{"formula": "Ru adatom on Mg(0001)", "xc": "r2SCAN+rVV10", "remark": "this method missed its lab check on barriers; the adatom is metastable, as it's lower once it enters or rearranges the surface; functionals disagree on its spin", "hopping diffusion barrier E_hop along the lowest-barrier direction [eV]": 0.134}
{"formula": "gas-phase dissociative ionization e⁻ + PtCp(OH) → PtCp⁺ + OH + 2 e⁻", "xc": "ωB97M-V//ωB97X-D3(BJ)", "remark": "not checked against measurements; a ground state's spin is unsure", "thermochemical threshold E_th(0 K) [eV]": 10.76}
{"formula": "cleavage of bromine from surface-bound SiHBr, with SiH and Br both staying adsorbed, on tetragonal WSi2(112) terminated by silicon", "xc": "r2SCAN+rVV10//rev-vdW-DF2", "remark": "not checked against measurements; the surface itself rearranges", "ΔE_rxn (species adsorbed separately) [eV]": -0.38}
{"formula": "alpha-Al2O3", "case": "carbon replacing aluminum (C_Al), charge +2, spin 1/2, about C1 symmetry, nucleus: Al with 6 O at 1.83 to 1.97 Å, 1.86 Å from the atom with the most spin", "xc": "DD-PBE0 on HSE06 geometries", "²⁷Al quadrupolar coupling constant [MHz]": -2.05, "Voronoi spin population of the atom [electrons]": -0.009}